compound; space group; method; remark; magnetic moment [μB/atom]
ZnTaN2; P21/m; r²SCAN; -; 0.00
CsMnSe2; I-4m2; r²SCAN; -; 1.00
K3Rh2; P-1; r²SCAN; the magnetic order is undecided; 0.08
TiMo6Te6; C2/m; r2SCAN+rVV10; -; 0.00
SrGaS3; Pbca; r2SCAN+rVV10; -; 0.00
In2O (indium suboxide); P4/nmm; r²SCAN; -; 0.00
CaTi3O6; Ia-3; r²SCAN; the magnetic order is undecided; 0.00
Mo3CoP4; R-3m; r2SCAN+rVV10; -; 0.00
RuO(NO3)2; P-421m; r2SCAN+rVV10; -; 0.00
ErHfZnSi2; P4/mbm; r²SCAN; 4f moments left out; 0.00
Mn2IrCuSb2; I-42d; r²SCAN; -; 1.36
GeSe3; C2/m; r2SCAN+rVV10; -; 0.00
PrZn3WN5; P21; r²SCAN; 4f moments left out; 0.00
Cu3MgO4; Pmm2; r2SCAN+U; -; 0.00
D022 WNi3; -; r²SCAN; -; 0.00
Mo7Si3; I4/mmm; r²SCAN; -; 0.00
V2Ni3Si; P63/mmc; r²SCAN; -; 0.65
MnF3; Pm-3m; r²SCAN; -; 1.00
Rh2FeIn; P4/mmm; r²SCAN; -; 0.00
HfNbSi2; Pmma; r²SCAN; -; 0.00
Os3O5(OH); Pmn21; r²SCAN; -; 0.00
YTi3N5; Pbam; r²SCAN; -; 0.00
Sn2Ge2Sb5; R3m; r2SCAN+rVV10; -; 0.00
MgNi4Al6SiO16; I-42d; r²SCAN; -; 0.00